At the r2SCAN+rVV10 level, missing O atom near the interface of amorphous ZrO2 with amorphous Al2O3 (0.6 Å into the amorphous ZrO2 from interface 1, total charge 0, reaction: the O vacancy + H2 → 2 H on its cations) (remark: one path at one site in one model; the H2 is bound to the site; an end point may not be fully relaxed; more than one step, with one saddle converged; not checked against measurements) shows an apparent activation energy relative to the separated neutral site and gas-phase H2 of 0.38 eV.